Simulation summary

## IGZO [P2/m], H(i)–Va(In) center, Ga and Zn ordered in rows, charge -2, on the In site with 6 O at 2.15 to 2.21 Å, atom: In with 6 O at 2.06 to 2.32 Å, 3.2 Å from the defect
r2SCAN results
QTAIM atomic charge of In in the ground state: 1.93 e
defect-induced change in the Bader charge on indium: -0.01 e

## clean bixbyite In2O3(111) surface, surface In atom (bonded to 5 O, and to S of the adsorbate; 0.8 Å below the adsorbate-free surface's top heavy atom; one of 2 alike) beside reacted EtSH (split into C2H5S (on In) and H (on O)), θ = 0.56 nm⁻²
r2SCAN on r2SCAN+rVV10 geometries results
remark: other products may be lower
Q_Bader of In (ground state): 1.85 e
final-state Bader charge of In, including the core-hole charge: 2.24 e
spread of the In 3d5/2 initial-state shifts across like atoms (highest minus lowest): 0.06 eV